DFT results

Q: What does r²SCAN + SOC give for conduction electrons in tetragonal Sr4SbAsO (I4mm, No. 107)?
A: The largest ratio of power factor to scattering time at 900 K is 16 ×10¹⁰ W/(m K² s).